Calculated properties

[PBE0-D3(BJ)//ωB97X-D3(BJ)] gas-phase W(CO)5⁺ production via e⁻ + W(CO)5(NH3) → W(CO)5⁺ + NH3 + 2e⁻ (remark: not checked against measurements): thermochemical threshold energy at 0 K = 9.78 eV
[PBEsol on r2SCAN geometries] adsorbate-free W(100), one impact of a neutral 25 eV He atom, incident along the normal, on a line that passes 1.27 Å from W at the top and 1.01 Å from W 1.5 Å below the top, slab at 0 K, at the moment of the greatest force on the projectile (remark: not checked against measurements; one trajectory, not a mean): potential energy (relative to the slab at rest and the projectile far away) = 23.27 eV